First-principles data

formula, symmetry, system, method, remark, result
palladium dioxide, "P-3m1, trigonal", -, rev-vdW-DF2, doubtful: two programs disagree under rev-vdW-DF2, c-axis κ_lat at room temperature 4.690 W/m·K
AuAlTe2, "I-42d, tetragonal", -, MVS, -, electron effective mass m* 0.16 m_e
Ru3CdSiGe, I4/mmm, -, r²SCAN, -, volume 14.1 Å3/atom
chalcopyrite CdSnSb2, -, -2.4% equibiaxial strain in (100), r²SCAN, -, energy difference ΔE with respect to the unstrained lattice 7.474 meV per atom; mean in-plane normal stress in the tension-positive convention -1.459 GPa